* Ac₂NiFeO₆ in C2/m: r2SCAN+U computed Eg 0.00 eV